Crystal & Symmetry & Method & Remark & Energy above hull (E$_{hull}$) [meV/atom] & Volumetric mass density [g/cc] & net magnetic moment excluding 4f moments [μB per formula unit] \\
\hline
K$_3$Ho$_3$NpS$_8$ & R$\bar{3}$m & r2SCAN+rVV10 & 4f levels left out & 11 & 4.55 & 0.00 \\